First-principles data

Within SevenNet-l3i5 (machine-learned potential), tetragonal Ag1 O2 Sr1 (space group #123) is found to have a VRH shear modulus G of 41.55 GPa, a modulus of elasticity (Hill average) of 107.0 GPa, an elastic stiffness c11 of 221.6 GPa, an elastic stiffness c12 of 79.11 GPa, an elastic stiffness c13 of 21.71 GPa and an elastic stiffness c33 of 122.5 GPa.
Within MACE-MPA-0 (machine-learned potential), monoclinic Ba1 In2 Se1 Te3 (space group #5) is found to have a VRH shear modulus G of 10.37 GPa, a modulus of elasticity (Hill average) of 26.47 GPa, a frequency of the highest optical mode at Γ in the computed cell of 197.6 cm-1, an energy of mixing ΔE<sub>mix</sub> (reference states: BaIn<sub>2</sub>Te<sub>4</sub> and BaIn<sub>2</sub>Se<sub>4</sub>, both in space group I422) of 12.01 meV atom⁻¹, a Hill-averaged Poisson ratio of 0.276 and a polycrystalline longitudinal sound velocity of 2.550 km s⁻¹.
Experiment gives Ge (Fd-3m) a shear modulus of 54.8 GPa, a Young's modulus of 128 GPa, a Poisson's ratio of 0.28 and a longitudinal speed of sound of 5400 m/s. Experiment gives Ge (diamond, Fd-3m) a Knoop hardness of 780 kgf/mm² (300 K). Within r2SCAN, orthorhombic Ge (space group #63) is found to have a VRH shear modulus G of 41.85 GPa, a modulus of elasticity (Hill average) of 101.9 GPa, a Hill-averaged Poisson ratio of 0.217, a Vickers hardness (empirical model) of 6.320 GPa and a polycrystalline longitudinal sound velocity of 4.864 km s⁻¹.
orthorhombic C2 Ge1 Pb3 (space group #44) was studied in MACE-MPA-0 (machine-learned potential), where its VRH shear modulus G equals 25.61 GPa, its modulus of elasticity (Hill average) equals 67.26 GPa, its Hill-averaged Poisson ratio equals 0.313, its polycrystalline longitudinal sound velocity equals 3.251 km s⁻¹, its transverse acoustic velocity v<sub>T</sub> in polycrystalline form equals 1.696 km s⁻¹ and its elastic Debye temperature θ<sub>D</sub> equals 200.6 K.
monoclinic As4 Nb3 Ta1 (space group #5) was studied in PBEsol, where its VRH shear modulus G equals 98.54 GPa, its modulus of elasticity (Hill average) equals 250.3 GPa, its frequency of the highest optical mode at Γ in the computed cell equals 298.3 cm-1, its energy of mixing ΔE<sub>mix</sub> (reference states: NbAs and TaAs, both in space group I41md) equals -1.506 meV atom⁻¹, its Hill-averaged Poisson ratio equals 0.270 and its polycrystalline longitudinal sound velocity equals 5.829 km s⁻¹.
Within PET-MAD-S 1.6 (machine-learned potential), rhombohedral Be2 Hg2 Se3 Te1 (space group #160) is found to have a VRH shear modulus G of 17.23 GPa, a modulus of elasticity (Hill average) of 46.56 GPa, an elastic stiffness c11 of 69.33 GPa, an elastic stiffness c12 of 35.12 GPa, an elastic stiffness c13 of 38.53 GPa and an elastic stiffness c33 of 123.6 GPa.
tetragonal Ag1 Ba1 Na1 Se4 V1 (space group #82) was studied in SevenNet-0 (machine-learned potential), where its VRH shear modulus G equals 7.72 GPa, its modulus of elasticity (Hill average) equals 21.34 GPa, its elastic stiffness c11 equals 44.81 GPa, its elastic stiffness c12 equals 25.53 GPa, its elastic stiffness c13 equals 22.50 GPa and its elastic stiffness c33 equals 39.83 GPa.
monoclinic Cd1 Cl4 K2 (space group #12) was studied in PET-OMAD-S (machine-learned potential), where its VRH shear modulus G equals 8.79 GPa, its modulus of elasticity (Hill average) equals 22.35 GPa, its frequency of the highest optical mode at Γ in the computed cell equals 232.9 cm-1, its Hill-averaged Poisson ratio equals 0.271, its polycrystalline longitudinal sound velocity equals 3.078 km s⁻¹ and its transverse acoustic velocity v<sub>T</sub> in polycrystalline form equals 1.724 km s⁻¹.